otherwise H-covered Si(001)-2×1, band of the Si-Cl stretch of Cl bonded to Si (mixed with the motion of the slab's own bonds; one mode per cell) at the reacting site before the step Cl* + H* → HCl(g) (with one atom from each of two neighbouring top atoms that aren't dimerised (SiH-Cl and SiH-H); each site atom also has an outer H), 2.4 nm² cell | r²SCAN+rVV10 (remark: not checked against measurements; this method's intensities are noisy on Si and Ge, and weak ones by twofold or more) | IR intensity per cell with the field normal to the surface: 24 km/mol